Q: What does LDA give for hydrogen in palladium with a vacancy concentration of 8 ppm at 125 °C?
A: The migration energy is 0.323 eV, the binding energy to the trap is 0.201 eV, the log10 of the apparent Sieverts constant in mol m⁻³ Pa^(−1/2) is 5.10 and the log₁₀ of the gas permeability in mol/(m·s·Pa^(1/2)) is -5.449.